Calculated properties

CaTiOsO6 (C2); DFT (r2SCAN); mh at 13° to the (001) plane normal 27 mₑ
Zn3V2O8 (C2/c); DFT (r2SCAN); hole mass 7° off the bc-plane normal 3.3 mₑ; hole band mass in a direction inclined at 7° to [001] 3.9 mₑ; effective mass of holes in the b direction 11 mₑ
tetragonal Ca4Se3S (P4/mmm); r2SCAN+rVV10; valence-band hole effective mass within the ab plane 0.66 mₑ; effective hole mass along the crystallographic c axis 1.1 mₑ
tetragonal K3SeF7 (P4/mbm); DFT (r2SCAN); valence-band hole effective mass within the ab plane 37 mₑ; effective hole mass along the crystallographic c axis 3.0 mₑ
monoclinic Sr2Y4Cu2Fe2O13 (C2/c); r2SCAN+U; effective hole mass along the crystallographic c axis 0.87 mₑ; effective mass of holes in the b direction 1.0 mₑ
Mg2ScCr3Se8 (R-3m); DFT (r2SCAN); valence-band hole effective mass within the ab plane 2.3 mₑ; effective hole mass along the crystallographic c axis 0.71 mₑ
orthorhombic CaSe2O5 (Pbcn); DFT (r2SCAN); effective hole mass along the crystallographic c axis 1.6 mₑ; hole effective mass along the a axis 6.3 mₑ; effective mass of holes in the b direction 26 mₑ
rhombohedral LaAg3Se3 (lanthanum silver selenide) (R-3); r2SCAN+rVV10; valence-band hole effective mass within the ab plane 0.68 mₑ; effective hole mass along the crystallographic c axis 1.2 mₑ
orthorhombic Li2MgGeSe4 (Pmn21); DFT (r2SCAN); hole effective mass along the a axis 0.51 mₑ; effective hole mass along the crystallographic c axis 3.3 mₑ; effective mass of holes in the b direction 7.5 mₑ
monoclinic Ba2Sb2Se5 (P21); r2SCAN+rVV10; effective mass of holes in the b direction 1.5 mₑ; hole mass 13° off the bc-plane normal 1.5 mₑ; hole band mass in a direction inclined at 13° to [001] 2.4 mₑ
monoclinic K3Cd2PuO6 (potassium cadmium plutonium oxide) (C2/m); DFT (r2SCAN); effective mass of holes in the b direction 5.2 mₑ; effective mass of holes at an angle of 13° to [10−1] 12 mₑ; effective mass of holes at an angle of 8° to [101] 25 mₑ
monoclinic NaGeSbO5 (C2/c); DFT (r2SCAN); mh at 7° to the (001) plane normal 1.8 mₑ; mh at 7° to [100] 4.9 mₑ; effective mass of holes in the b direction 5.5 mₑ